A substitutional yttrium impurity at the aluminum site (Y_Al) in B3 aluminium phosphide (neutral, defect concentration 1 × 10²⁰ cm⁻³) was studied in r2SCAN + T-matrix and Boltzmann transport (remark: this method missed its lab check), where its LTC at room temperature with the defect modelled solely by its mass difference ΔM equals 54.5 W/m·K and its lattice thermal conductivity at room temperature with defect scattering from force-constant changes only equals 51.6 W/m·K. A C atom (bonded to 3 H and O; C-O 1.42 Å; one of 2 alike) of intact adsorbed Hf(OMe)4 on amorphous SiO₂ surface with Si-CH₃ species at an areal density of 4.1 nm⁻² (at a coverage of 0.69/nm²) was studied in PBEsol ΔSCF on r2SCAN+rVV10 geometries (remark: not checked against measurements; one small patch, and a learned potential made the glass), where its C 1s binding energy shift relative to C bonded to 3 H and O in gas-phase Hf(OMe)4 equals -1.31 eV. Zn₀.₆₇Mg₀.₃₃O (wurtzite), Al content 12.5% of cation sites, compensating cation vacancies 6.25% of cation sites (fully relaxed, single Zn₂₃Mg₁₆Al₆O₄₈ SQS) was studied in LDA (remark: not checked against measurements), where its lattice constant a equals 3.193 Å and its c-axis lattice constant equals 5.045 Å. the gas-phase reaction SnH3(OtBu) → SnH2 + tBuOH was studied in CCSD(T)//PBE0-D3(BJ) (remark: not checked against measurements), where its single-step enthalpy barrier at 298 K equals 190.8 kJ mol⁻¹. An O atom (bonded to 1 In, 2 Ga and 1 Zn at 1.89 to 2.26 Å) in underdense amorphous InGaZnO₄ of density 4.75 g/cm³ (pristine, quenched model 1) was studied in r²SCAN (remark: such values missed their lab check; a learned potential made the glass), where its nuclear quadrupole coupling constant C_Q of ¹⁷O equals -1.82 MHz and its EFG asymmetry parameter η equals 0.72. A substitutional sodium impurity at the silicon site (Na_Si) in beta-silicon nitride (P6₃/m, no. 176) was studied in r²SCAN (remark: this charge state isn't settled), where its nearest-neighbour Na–N distance, charge state -2 equals 2.21 Å, its Na off-site displacement, q = -2 equals 2.01 Å, its nearest-neighbour Na–N distance, charge state -3 equals 2.05 Å and its Na off-site displacement, q = -3 equals 0.14 Å. Nitrogen at an interstitial site (Nᵢ) in periclase (magnesia) was studied in DD-RSH-CAM (remark: a lower state may be missing; the guest may have taken a host atom's site; a further charge may be stable; this method missed its lab check), where its lowest value of q among the stable charge states equals -3 e. The reaction O-H* + Hf(NMe2)4 → O-Hf(NMe2)3* + HNMe2 (Hf(NMe2)4 = tetrakis(dimethylamido)hafnium) at a full inhibitor layer of bis(dimethylamino)dimethylsilane (bound by SiMe2(NMe2)2 + H* → SiC4H12N* + C2H7N; 1.8 per nm²), less one molecule per cell, on non-crystalline Al₂O₃ with 7.2 surface OH groups per square nanometer (in-plane cell area 1.11 nm², pressure of the gas 10 Pa) was studied in transition-state theory on rev-vdW-DF2//r2SCAN+rVV10 (remark: not checked against measurements; crowded by its periodic images; one patch of a glass that a learned potential made; other bonds change too; the slab has a lower form; with estimated vibrations), where its base-10 logarithm of the per-site net rate in s⁻¹ at 150 °C, assuming no competing reactions equals 4.1, its base-10 logarithm of the per-site net rate in s⁻¹ at 250 °C, assuming no competing reactions equals 4.1 and its base-10 logarithm of the per-site net rate in s⁻¹ at 350 °C, assuming no competing reactions equals 4.0. Within DD-RSH-CAM, carbon at an interstitial site (Cᵢ) in baddeleyite-type hafnium dioxide (remark: a lower state may be missing; a charge may not be stable; this method missed its lab check on levels) is found to have a zero-phonon energy for hole capture at a centre of charge +1 of 4.36 eV, a reorganization energy for hole capture by the q = +1 defect of 1.89 eV, a mean phonon energy Eph for capture of a hole by the +1 charge state of 88 meV, a lower-bound estimate of the Huang–Rhys parameter S for hole trapping in charge state +1 of 21.4, a classical activation barrier to radiationless hole capture at a centre of charge +1 of 0.81 eV and a PL band maximum ħω_max for radiative capture of a VBM hole in charge state +1 of 2.48 eV. Sn on Ga's site at the coherent twin boundary on (111) in GaAs (F-43m) (a rotation twin, charge +1) was studied in r2SCAN (VASP), where its Bader charge on Sn at the site closest to the fault plane equals 0.8 e, its d_min(Sn–As) at the site closest to the fault plane equals 2.602 Å, its Sn off-site displacement (site nearest the fault plane) equals 0.01 Å, its Bader charge of Sn far from the fault equals 0.8 e, its minimum Sn–As distance far from the fault plane equals 2.599 Å and its distance of the Sn atom from its ideal site in the bulk-like region far from the fault equals 0.01 Å. the surface dissociation step SiH₂Cl* + * → SiH₂* + Cl* on Ni/Si-terminated NiSi(111) was studied in optB88-vdW//rev-vdW-DF2 (remark: not checked against measurements), where its ΔEr (each adsorbed species calculated separately) equals -0.46 eV. oxygen vacancy with 2 incorporated hydrogen atoms near the interface of amorphous Al₂O₃ on amorphous InGaZn₄O₇ (a-Al₂O₃ side of interface 1, d = 0.1 Å) was studied in HSE06 (remark: one site in one model; shallow levels aren't counted; the passivant doesn't stay bonded at the defect), where its equilibrium trap charge state with EF at Ev of a-InGaZn₄O₇ equals 4 e and its charge state of lowest formation energy at the conduction band minimum of amorphous InGaZn₄O₇ equals 2 e. The aluminum-oxygen pair (Al_Si–Oᵢ) in diamond cubic silicon (Fd3̄m, no. 227) (charge -1, C1 but nearly Cs symmetry, atom: the defect's Al, with 1 O and 3 Si as neighbours) was studied in r²SCAN, where its largest principal self-force constant with all other atoms frozen equals 27.4 eV/Å², its intermediate principal value of the onsite force-constant tensor Φii (all other atoms clamped) equals 12.6 eV/Å² and its smallest eigenvalue of the on-site force-constant matrix with all other atoms held fixed equals 12.4 eV/Å². N occupying the oxygen site in amorphous 3:1:2 In-Ga-Zn oxide (O site, original bond lengths Ga–O 1.88 Å, Zn–O 2.01 Å, In–O 2.10 and 2.16 Å, EF at the CBM, referenced to ½N₂ and ½O₂) was studied in DD-PBE0 (remark: a learned potential made the glass; not checked against measurements, and a related check on crystals missed; one site in one model; may include the glass's own relaxation), where its ΔEf (charge +1) equals 4.74 eV and its ΔEf (charge -1) equals 3.24 eV. Within HSE06 on r2SCAN+rVV10 geometries, La-doped layered hexagonal Al₀.₆₇Sc₀.₃₃N (16.7% of cation sites, layers held flat) (wz (0001) in-plane lattice, ε∥ = -1%, 1 SQS, Al₂₄Sc₁₆La₈N₄₈) (remark: this method missed its lab check) is found to have a calculated bandgap (counting any defect levels) of 2.32 eV. Ag at the Σ5 (001) twist GB in bcc Mo (area per solute atom of 0.99 nm²) was studied in PBEsol (remark: only its sign in r2SCAN was checked against measurements), where its free-surface minus interface segregation energy per solute atom (Rice-Wang, negative = embrittling), with the most stable site on either fracture surface equals -1.66 eV. one Mo adatom on pseudomorphic 2 ML Mo/Ta(110) was studied in r2SCAN+rVV10 (remark: this method missed its lab check on metal adatoms; the added element's arrangement is assumed), where its Eb of the adatom relative to the free atom (negative = bound) equals -4.603 eV. the first transition state in the aqueous cleavage of the Si-Si bond of Si(GeH3)2(OH)-SiH3 (a cluster model of SiGe) by HF2⁻ (3 further explicit waters, etchant at 1 mol/L, associative path; at this point: Si-F forms and 2 H transfers) was studied in ωB97M-V/SMD//B3LYP-D4, where its Wiberg bond index of the Si–Si bond to the leaving group equals 0.93, its IAO charge on the central Si atom equals 0.73 e, its leaving Si atom charge (IAO) equals 0.36 e and its forming-bond Si–F Wiberg index equals 0.20. *MoNF + *H → *MoN + *HF over Mo/N-terminated β-phase Mo₂N(001) was studied in RPBE//rev-vdW-DF2 (remark: this method puts whole depositions too far uphill), where its ΔEr (each adsorbed species calculated separately) equals 2.19 eV. Within RPBE//rev-vdW-DF2, BH* on Ru(0001) (1.02 nm² surface supercell) is found to have an average formation energy per adsorbate at a coverage of 21.6 nm⁻², relative to gas-phase BH₃ and H₂ of -1.15 eV and an average formation energy per adsorbate at a coverage of 23.6 nm⁻², relative to gas-phase BH₃ and H₂ of -1.06 eV. The reaction Mo(C6H6)2 → C12H11Mo* + H* (by C-H scission) on amorphous WO₃ with 4.1 OH/nm² (model of the native oxide on W) (1.46 nm² surface unit cell) was studied in r2SCAN+rVV10 (remark: not checked against measurements; a structure isn't fully relaxed; one patch of a glass that a learned potential made; the path was followed in a higher electronic state), where its reaction energy before product desorption, relative to the separated reactants equals -0.35 eV. Within B2GP-PLYP-D3(BJ)//ωB97X-D3(BJ), the gas-phase dissociation ZnMe(NHtBu) → Zn(NHtBu) + CH3 (remark: not checked against measurements) is found to have an energy required to break the bond at T = 0 K of 3.17 eV. Within HSE06, a substitutional tin impurity at the boron site (Sn_B) in c-boron phosphide (remark: a further charge may be stable; this method missed its lab check) is found to have a most positive stable charge of 1 e and a lowest value of q among the stable charge states of 0.00 e. the gas-phase dissociation BCl(NMe2)2 → BCl(NMe2) + NMe2 was studied in ωB97M-V//ωB97X-D3(BJ) (remark: not checked against measurements), where its energy required to break the bond at T = 0 K equals 4.83 eV. interstitial O at the Σ3 (111)[1-10] symmetric tilt grain boundary in bcc W (one O atom per 0.17 nm² of boundary, pulled along its normal at 0 K with the lateral lattice held, 30-site bicrystal 4.5 Å across at its narrowest with boundaries 14 Å apart, strain counted from the clean bicrystal's length, tension positive) was studied in PBEsol, where its normal stress under 0% tensile strain equals -4.1 GPa, its normal stress under 3% tensile strain equals 9.3 GPa, its normal stress under 6% tensile strain equals 18.5 GPa, its normal stress under 7.5% tensile strain equals 21.5 GPa, its normal stress under 8.25% tensile strain equals 22.8 GPa and its normal stress under 9% tensile strain equals 15.7 GPa. Within ωB97X-D3(BJ), gaseous Ta(NtBu)(NEtMe)3⁻ (doublet, anion of: (tert-butylimido)tris(ethylmethylamido)tantalum (TBTEMT)) (remark: the ion is at best metastable) is found to have a zero-point vibrational energy (ZPVE) of 12.381 eV. Copper at an interstitial site (Cuᵢ) in zircon-type ZrSiO₄ was studied in DD-RSH-CAM (remark: a lower state may be missing; the carriers may be the host's own; this method missed its lab check on levels), where its zero-phonon energy for hole capture at a centre of charge +1 equals 4.09 eV, its reorganization energy for hole capture by the q = +1 defect equals 1.67 eV, its mean phonon energy Eph for capture of a hole by the +1 charge state equals 65 meV, its classical activation barrier to radiationless hole capture at a centre of charge +1 equals 0.88 eV, its PL band maximum ħω_max for radiative capture of a VBM hole in charge state +1 equals 2.42 eV and its emission FWHM at room temperature for hole capture in charge state +1 equals 0.84 eV. Within HSE06, interstitial Al in Pb2ZrTiO6 (R3m) (with the pure elements as reservoirs) (remark: a lower state may be missing; not checked against measurements) is found to have a formation energy (EF = Eg/2) of -2.52 eV, a defect charge state q (EF at midgap) of 3 e, a ΔEf(q = +3) with the Fermi energy at the VBM of -8.41 eV and a ΔEf(q = +2) with the Fermi energy at the VBM of -5.14 eV. ZrO₂:Ti (6.25 cat%) in the monoclinic P21/c phase (polar-phase (111) in-plane lattice, ε∥ = +1%, this phase in its lowest-energy epitaxial orientation, single quasirandom Zr₃₀Ti₂O₆₄ supercell) was studied in r2SCAN+rVV10 (remark: not checked against measurements), where its shortest cell edge in the pseudocubic setting equals 4.935 Å, its second-longest pseudocubic lattice parameter equals 5.093 Å and its length of the longest pseudocubic cell edge equals 5.299 Å. Within B2GP-PLYP-D3(BJ)//ωB97X-D3(BJ), the gas-phase dissociation Se(OH)(OMe) → Se(OH) + OCH3 (remark: not checked against measurements) is found to have an energy required to break the bond at T = 0 K of 2.41 eV. Within LC-ωPBE-D3(BJ)/SMD//B3LYP-D4, In–N bond cleavage in [In(OH)₃–NH₂]⁻ (a cluster model of InN in alkaline solution) by aqueous OH⁻ (explicit solvation by 3 extra waters, 1 molar etchant, hydrolytic mechanism) (remark: this method missed its lab check; the change with temperature is unreliable; continuum solvation is poor at so high a charge; the metal has fewer neighbors than in many solids, so may react far more easily than its film; the metal may hold too few waters; ωB97M-V's barriers on metals are below measured ones) is found to have a log10 of the Eyring rate constant per bond (s⁻¹) at 80 °C and 1 M etchant of 9.5. Within PBE0-D3(BJ)/SMD//B3LYP-D4, Si–N bond cleavage by F⁻ in the silicon nitride cluster model Si(NH₂)₃-N(SiH₃)₂ in aqueous solution (3 additional explicit water molecules, 1 M etchant, associative mechanism) (remark: this method missed its lab check) is found to have a reactant-complex free energy at 25 °C, referenced to the free reactants of 23.0 kJ mol⁻¹, an activation free energy from the separated reactants to the first transition state (Si–F bond formation) at 25 °C of 60.3 kJ mol⁻¹, a ΔG(INT) vs. separated reactants (adduct, 25 °C) of 46.9 kJ mol⁻¹, a ΔG of TS2 vs. separated reactants (Si–N cleavage, 25 °C) of 83.8 kJ mol⁻¹ and a free energy of the product complex with respect to the isolated reactants at 25 °C of 16.0 kJ mol⁻¹.